LiTaRuPb [F-43m] by SCAN => harmonic average of the effective mass of holes over crystal directions 0.575 mₑ